{"compound": "OH- and H-passivated Si(100)-2×1 (one of each per dimer, OH lining one side of the row and H the other)", "system": "Cl atom (in Cl3Sn; bonded to Sn; accepting an H bond from O; one of 3 alike) of reacted SnCl4 (split into Cl3Sn (on Si) and Cl (on Si)), at a coverage of 0.85/nm²", "method": "r²SCAN on r²SCAN+rVV10 geometries", "remark": "the surface is metastable, as it has a lower form; other products may be lower", "Q_Bader of Cl (ground state) [e]": -0.56, "Bader charge of Cl with the core hole (hole charge included) [e]": 0.09, "gain in QTAIM electron population of the adsorbate due to the core hole (exaggerates the charge transfer)": 0.32, "CLS_max − CLS_min for Cl 2p3/2 over like atoms (initial state) [eV]": 0.11}
{"compound": "a-SiO2 slab carrying 1.4 free OH per nm² of surface", "system": "etch step (*O)2SiF2 + Cl2(g) → (*O)SiClF2 + *OCl (Cl2 breaking the Si-O back bond; once the site has reacted with 1 HF), cleavage of the 1.61 Å bond of the Si initially coordinated by F at 1.58 and 1.58 Å and O at 1.59 and 1.61 Å, cell area 1.45 nm²", "method": "r²SCAN+rVV10", "remark": "one patch of a glass that a learned potential made; one site of one small amorphous model; other bonds change too; the surface is metastable, as it has a lower form", "product Si-Cl bond length (new bond) [Å]": 2.02, "product O-Cl bond length (new bond) [Å]": 1.70}
{"compound": "clean m-HfO2(-111)", "system": "one impact of a neutral 25 eV Ar atom, polar angle 30° from the surface normal, flight line 0.55 Å from Hf 1.2 Å down from the top and 1.68 Å from O 0.6 Å down from the top, slab temperature 0 K, depth = distance below the highest host atom, negative if above", "method": "r²SCAN molecular dynamics", "remark": "one trajectory, not a mean", "projectile depth d(t = 37 fs) [Å]": -0.41, "projectile depth d(t = 45.6 fs) [Å]": -0.95, "projectile depth d(t = 54.2 fs) [Å]": -1.54, "projectile depth d(t = 62.7 fs) [Å]": -2.13, "projectile depth d(t = 71.1 fs) [Å]": -2.73, "projectile depth d(t = 79.6 fs) [Å]": -3.32}
{"compound": "cleavage of the Si–C bond in Si(OH)2F-CH3, a molecular model of low-k organosilicate glass, by aqueous H3PO4", "system": "3 additional explicit water molecules, 1 M etchant, associative mechanism", "method": "ωB97M-V/SMD//B3LYP-D4", "remark": "this method missed its lab check", "E_el(reactant complex) − E_el(separated reactants) [kJ/mol]": -48.2, "E_el(TS1, Si-O formation) − E_el(separated reactants) [kJ/mol]": -19.2, "electronic energy of the adduct intermediate relative to the separated reactants [kJ/mol]": -26.8, "electronic energy of TS2 (Si–C bond cleavage and 2 H transfers) relative to separated reactants [kJ/mol]": 102.6, "electronic energy of the post-reaction complex with respect to the separated reactants [kJ/mol]": -121.4}
{"compound": "amorphous In-Ga-Zn oxide (In:Ga:Zn = 5:1:6)", "system": "O atom (neighbours Ga at 1.85 Å (which has 4 O), Zn at 1.94 Å (4 O), In at 2.14 Å (6 O)), defect-free, quenched sample 7, 1 eV broadening, energy scale calibrated to ZnO's measured peak", "method": "LAK with a full core hole on r²SCAN geometries", "remark": "such values missed their lab check; a learned potential made the glass", "O K-edge absorption onset at a cross section of 0.25 Mb [eV]": 532.12, "absorption-weighted mean photon energy ⟨E⟩ at the O K edge from 528 to 548 eV [eV]": 538.47, "energy of the 1st of 2 peaks in the oxygen K-edge X-ray absorption spectrum [eV]": 534.0, "O K-edge XAS peak position (peak 2 of 2) [eV]": 537.5}
{"compound": "reaction ScCp2Cl* → ScCp2* + Cl* on Al/Sc-terminated Al3Sc(111) precovered with 3.4 CH3CH(CH2)CH3 per nm²", "system": "cell cross-section 2.03 nm^2", "method": "harmonic transition-state theory on RPBE//rev-vdW-DF2", "remark": "the barrier may be too high, as the path starts above the reactants' lowest state; may be too fast, as any rise to the separated fragments isn't counted", "log₁₀ of the reaction probability per gas-surface collision at 300 °C, without blocking by the layer": -37.2}
{"compound": "amorphous GeSe2", "system": "one NH3 molecule, at one cell's lowest site, centred 1.65 Å from the nearest atom of the undisturbed glass, closest contact N to Ge 2.00 Å", "method": "rev-vdW-DF2 on r²SCAN+rVV10 geometries", "remark": "not checked against measurements; a learned potential made the glass; bonds of the glass change", "insertion energy (from the gas phase, negative when bound) [eV]": -0.41}
{"compound": "4H-SiC", "space_group": "P63mc", "system": "Be on Si's site next to Cl on C's site, in its lowest form at each charge", "method": "DFT-HSE06", "remark": "its two charges lie on unlike sites or axes; not checked against measurements", "ε(1+/0) − E_v [eV]": 2.54, "pressure dependence of the (+1/0) level above E_V, d(E_T − E_V)/dP [meV/GPa]": 8, "pressure coefficient of the (+1/0) transition level relative to the conduction band, as depth below the CBM [meV/GPa]": -6}
{"compound": "H3PO4-aided aqueous reaction of water with the SiGe model cluster Si(GeH3)3-OH that breaks the Si–O bond", "system": "3 additional explicit water molecules, 1 M etchant, associative mechanism", "method": "ωB97M-V/SMD//B3LYP-D4", "remark": "this method missed its lab check", "E_el(reactant complex) − E_el(separated reactants) [kJ/mol]": -49.1, "electronic energy of the first transition state (Si–O bond formation with 2 hydrogen transfers) with respect to the isolated reactants [kJ/mol]": 16.4, "electronic energy of the adduct intermediate relative to the separated reactants [kJ/mol]": 7.7, "electronic energy of TS2 (Si–O bond cleavage and 2 H transfers) relative to separated reactants [kJ/mol]": 10.8, "electronic energy of the post-reaction complex with respect to the separated reactants [kJ/mol]": -40.6}
{"compound": "wurtzite aluminium nitride", "system": "Ca_Al–Sc_Al center, charge +1, spin 1, about Cs symmetry, nucleus: Sc with 4 N at 2.02 to 2.08 Å, part of the defect, 4.7 Å from the atom with the most spin", "method": "DFT-HSE06", "spin density integrated over the atom's Voronoi cell [electrons]": 0.000}
{"compound": "amorphous In-Ga-Zn oxide (In:Ga:Zn = 4:1:1)", "system": "O atom (bonded to 4 In; 3.62 Å from the defect) at an O vacancy (charge 0; the missing O was bonded to 4 In; nearest metals In at 2.0 Å, In at 2.1 Å, In at 2.5 Å, In at 2.7 Å and Ga at 3.4 Å)", "method": "HSE06 on r²SCAN geometries", "remark": "such values missed their lab check; a learned potential made the glass", "C_Q (e²qQ/h) of ¹⁷O [MHz]": 2.42}
{"compound": "gaseous SiH3(NEtMe)", "system": "name: (ethylmethylamino)silane", "method": "binary-encounter-Bethe (BEB) theory on G0W0 levels//ωB97X-D3(BJ)", "remark": "not checked against measurements", "electron energy at the peak of the ionisation cross section [eV]": 70}
{"compound": "clean Cr2O3(01-12) slab", "system": "reaction Cr* + TiF4(g) → [1 Ti in Cr's place, with 1 F adsorbed]* + CrF3(g) at a top Cr atom (originally bonded to 5 O), 1.32 nm^2 surface supercell", "method": "rev-vdW-DF2//r²SCAN+rVV10", "remark": "not checked against measurements", "conversion energy ΔE_conv [eV]": 0.89}
{"compound": "pristine Cu2O (111) facet", "system": "C atom (in C5H8N2; bonded to 2 N, and to O of the surface) of reacted 1,3-dimethylimidazol-2-ylidene (turned into C5H8N2O (with O from the slab, with no bond to the surface)), at a coverage of 0.81/nm²", "method": "r²SCAN+rVV10", "remark": "another termination may be more stable; the surface is metastable, as it has a lower form; includes a rearrangement of the slab; other products may be lower", "r(C-N) [Å]": 1.36, "C–O bond length to the surface [Å]": 1.26, "vertical position with respect to the top non-H surface atom prior to adsorption [Å]": 1.9}
{"compound": "gaseous AlCl3(CO)", "system": "name: carbonyltrichloroaluminium", "method": "binary-encounter-Bethe (BEB) theory on G0W0 levels//ωB97X-D3(BJ)", "remark": "not checked against measurements", "electron energy at the peak of the ionisation cross section [eV]": 71}
{"compound": "6-fold site of α-AlF3(01-12)", "system": "reaction Al(acac)* + 2 F* → Al vacancy + AlF2(acac)(g) at a top Al atom (originally bonded to 6 F), 1.92 nm^2 surface supercell", "method": "r²SCAN+rVV10", "remark": "not checked against measurements", "energy required for desorption of the etch product [eV]": 5.81}